amorphous form of InGaZnO₄, In atom (bonded to 6 O; to 5 O without the defect; 3.15 Å from the defect) at interstitial H (charge +1; as a hydroxyl; nearest metals Zn at 2.3 Å, Zn at 2.3 Å, Zn at 2.6 Å, Zn at 2.6 Å and In at 2.8 Å) by r2SCAN (remark: not checked against measurements; a learned potential made the glass; without the cell's charged background, about 0.2 eV higher per unit of positive charge; with the core hole its sign may differ) => ΔE_B(In 1s, initial state) with respect to the pristine-film In average 0.51 eV, initial-state In 1s core-level binding energy shift relative to the same atom in the defect-free structure 0.13 eV